{"formula": "half-Heusler NiSbTm", "xc": "PBEsol+DMFT", "largest long-lived d-shell local moment in the paramagnetic state [μB]": 0.029, "max. d-shell μ_inst [μB]": 0.950}
{"formula": "Co₄NiS₈V", "sg": "R3m", "case": "neutral Vac_S (next to 4 Co), 28 atoms/cell", "xc": "PBEsol+DMFT", "largest long-lived d-shell local moment in the paramagnetic state [μB]": 1.707, "max. d-shell μ_inst [μB]": 1.895}
{"formula": "Cl₄Cs₂F₂Mn", "sg": "I4/mmm", "xc": "PBEsol+DMFT", "largest long-lived d-shell local moment in the paramagnetic state [μB]": 3.145, "max. d-shell μ_inst [μB]": 3.334}
{"formula": "Heusler TiCo2Al", "sg": "Fm-3m", "case": "Cd substituting for Al, 1 in 8", "xc": "PBEsol+DMFT", "largest long-lived d-shell local moment in the paramagnetic state [μB]": 0.346, "max. d-shell μ_inst [μB]": 1.591}
{"formula": "NiAs-type nickel(II) telluride", "xc": "PBEsol+DMFT", "largest long-lived d-shell local moment in the paramagnetic state [μB]": 0.093, "max. d-shell μ_inst [μB]": 0.977, "mass enhancement factor": 1.331}
{"formula": "CMn₆N₂", "sg": "P3̄1m", "case": "neutral Hᵢ, 27 atoms/cell", "xc": "PBEsol+DMFT", "largest long-lived d-shell local moment in the paramagnetic state [μB]": 2.241, "max. d-shell μ_inst [μB]": 2.844}
{"formula": "Fe₂MnNi₃", "sg": "P4/mmm", "xc": "PBEsol+DMFT", "largest long-lived d-shell local moment in the paramagnetic state [μB]": 2.388, "max. d-shell μ_inst [μB]": 2.908}
{"formula": "FeSi2", "sg": "P4/mmm", "xc": "PBEsol+DMFT", "largest long-lived d-shell local moment in the paramagnetic state [μB]": 0.170, "max. d-shell μ_inst [μB]": 1.572}